Computed values

compound & space group & case & theory & remark & result \\
\hline
Ca$_2$Rh$_2$In$_7$Sn & Pmm2, orthorhombic & middle pair & r2SCAN+rVV10 & doubtful: the cell, or its vacuum, may be too small for this result & energy of the pair relative to the two isolated defects 0.149 eV \\
TiAl7 & C2/m & neutral Al vacancy (site 4 of 4), 32-atom cell, Al-rich & optB86b-vdW & doubtful: it includes the strain energy of another functional's geometry & formation energy E$_f$ 1.56 eV \\
(1 0 1)-oriented Sr$_4$IrAu surface & P4/mmm, tetragonal & 16.9-Å-thick slab & r2SCAN+SOC & doubtful: it includes the strain energy of another functional's geometry & γ$_{surf}$ 0.47 J/m^2 \\
In2B2As3Sb & P1 & - & r²SCAN & - & electronic DOS in a window of about ±0.4 eV centered on the Fermi energy 0.150 states/eV per atom \\
BaAu2Si & I41/amd & (110) surface, 3.8 Å film & MS-B86bl & doubtful: it includes the strain energy of another functional's geometry & γ$_{surf}$ 0.60 J/m^2 \\
MgSc3Ni2 & P4/mmm & (101) surface, 9.1 Å film & r²SCAN & - & work function φ 3.65 eV \\
Co$_2$Ge$_3$O$_8$ & C2/m, monoclinic & - & rigid-ion Morse (force field) & without LO-TO splitting & highest phonon wavenumber at q = 0 (without LO–TO splitting) 894 cm⁻¹ \\
Ca2AgGaSe4 & I-42m & - & GGA-PBEsol & - & average volume per atom 29.1 Å³ per atom \\
MnRu$_4$Ge$_3$ & I4/mmm, tetragonal & substitutional Al impurity at the Ge site (14-fold site), substituted fraction x = 1/12 & GGA-PBEsol & - & substitution energy E$_{sub}$ -1.00 eV \\
NaSr$_2$InBr$_6$ & R3, rhombohedral & neutral Br monovacancy (site 1 of 2), 30-atom simulation cell & MS2 & - & M$_{tot}$ per cell 1 μB; largest atomic spin magnetic moment 0.174 μB \\
In$_2$TaNbO$_8$ & C2, monoclinic & - & DFT-LDA & doubtful: it includes the strain energy of another functional's geometry & enthalpy of mixing ΔH$_{mix}$ from the C2 end members InTaO$_4$ and InNbO$_4$ 0.618 meV atom⁻¹ \\
(11$\bar{2}$0)-oriented Al$_2$PAs surface & R$\bar{3}$m, rhombohedral & 7.2-Å-thick slab & SCAN+rVV10 & doubtful: it includes the strain energy of another functional's geometry & γ$_{surf}$ 0.81 J/m^2 \\
Ba$_4$PbSn$_3$O$_{12}$ & Im$\bar{3}$m, cubic & - & HSE & doubtful & calculated maximum gap around the Fermi energy 1.583 eV \\
Pt$_2$Ni$_2$GeSi & P4mm, tetragonal & substitutional Co impurity at the Ni site, substituted fraction x = 1/8 & GGA-PBEsol & - & electronic DOS in a window of about ±0.4 eV centered on the Fermi energy 0.233 states/eV per atom \\
Sc$_3$Hf$_5$P$_8$ & R$\bar{3}$m, rhombohedral & substitutional Cl impurity at the P site (next to 4 Hf and 2 Sc), 12.5% Cl doping & r²SCAN & - & length of lattice vector a 7.468 angstrom; lattice constant c 18.32 angstrom; ⟨d⟩ from the doped site to its 6 NNs 2.838 angstrom; atomic volume change ΔΩ/Ω$_0$ 1.616 % \\
Cd$_4$HgSeTe$_4$ & Cm, monoclinic & substitutional vanadium impurity at the Cd site (site 4 of 4), substituted fraction x = 1/12 & DFT-LDA & doubtful: the moment doesn't fit the electron count, so bands are partly filled on this k-mesh & M$_{tot}$ per cell 2.778 μB; largest atomic spin magnetic moment 2.946 μB \\